Simulation summary

compound; space group; theory; remark; result; experiment
MgBr2·4H2O; P21/c; r2SCAN+rVV10; -; splitting of the top two valence bands 0.04 eV; -
AgCe3GeS7; P63; DFT-r2SCAN; -; "average Ag Bader charge 0.25 e; average Ce Bader charge 1.92 e; average Ge Bader charge 1.43 e; average S Bader charge -1.06 e"; -
NbV2Ga; P4/mmm; DFT-r2SCAN; -; average volume per atom 15.3 Å³/atom; -
Al2Ca3Si2; Immm; DFT-r2SCAN; -; "Ca 3d projected DOS at the Fermi level (states/eV per Ca atom) 0.27; Al 3p projected DOS at the Fermi level (states/eV per Al atom) 0.22; Si 3p projected DOS at the Fermi level (states/eV per Si atom) 0.13"; -
GaZn3Mg4Sr2; P-4m2; DFT-r2SCAN; -; average volume per atom 24.4 Å³/atom; -
ScY2CaSe4; P2/m; DFT-r2SCAN; metallic, and in good metals electrons carry most of the heat; "bulk-to-shear modulus ratio 1.76; v_l 5.06 km/s; transverse elastic wave velocity v_t 2.88 km/s; Debye velocity 3.20 km/s; θ_D 333 K; κ_min 0.74 W/m-K"; -
YTl2CsI6; R3; r2SCAN+rVV10; -; average volume per atom 48.1 Å³/atom; -
Ba2PdAu3Ge4; P-4m2; DFT-r2SCAN; -; "volume-specific absorption cross-section σ_abs/V of a small sphere in H₂O (400–700 nm) 24 μm²/μm³; volume-specific absorption cross-section σ_abs/V of a small sphere in H₂O (700–1350 nm) 6.2 μm²/μm³"; -
Ga6IrNiBa2; R-3m; DFT-r2SCAN; -; "Ni quadrupolar coupling magnitude 10.6 MHz; highest Ni NQR frequency 5.32 MHz; V_zz(Ga) -12.6 ×10²¹ V/m²; Ga-site field-gradient asymmetry parameter 0.12; Ga quadrupolar coupling magnitude 52.2 MHz; highest Ga NQR frequency 26.2 MHz"; -
WCo3; Pm-3m; DFT-r2SCAN; -; "CIE 1976 lightness 86; a* coordinate in CIELAB color space 0.00; CIELAB b* (+ yellow, − blue) 1; C*_ab 1"; -
VTiSc2O6; R3; r2SCAN+U; -; "m*_DOS (electrons) 23 m0; CB effective density of states at 300 K 2.8e+21 cm⁻³; energy of the next same-spin conduction band above the lowest conduction band 0.01 eV; effective mass (holes) 6.0 m0; valence band DOS mass 8.2 m0; effective density of states in the valence band at 300 K 5.9e+20 cm⁻³"; -
LaNiRhSnSb; P4/nmm; DFT-r2SCAN; -; average volume per atom 21.0 Å³/atom; -
Zr2Mg2Sc; I4/mmm; DFT-r2SCAN; -; "plasma frequency 3.03 eV; rms electron group velocity at E_F 2.91 ×10⁵ m/s; ρ_0 × λ 17.8 ×10⁻¹⁶ Ω m²; ħω_p,min 1.54 eV; largest principal plasma frequency 3.54 eV; resistivity–mean free path product along the best axis 12.8 ×10⁻¹⁶ Ω m²"; -
VCsO3; Pbcm; DFT-r2SCAN; -; "dE_g/dP 10.4 meV/GPa; calculated band-gap deformation potential dE_g/d ln V -0.23 eV; calculated direct-gap volume deformation potential a_V -0.06 eV; B 22.1 GPa"; bulk modulus 62.9 GPa (single crystal, linear P-V fit, diamond-anvil single-crystal XRD)
PdTlTeO6; P-31c; DFT-r2SCAN; -; "unscreened Drude plasma frequency ħω_p 2.07 eV; unscreened plasma energy (minimum over polarisation directions) 1.98 eV; lowest plasmon excitation energy 20.46 eV; total solar absorptance of an opaque surface 74 %; daylight transmittance of a 10 nm film 72 %; bandwidth of hyperbolic dispersion 0.00 eV"; -
Ti2CuSi2; C2/m; DFT-r2SCAN; -; "stiffness coefficient c11 249 GPa; stiffness coefficient c12 129 GPa; stiffness coefficient c13 87.5 GPa; stiffness coefficient c22 228 GPa; stiffness coefficient c23 119 GPa; stiffness coefficient c33 277 GPa"; -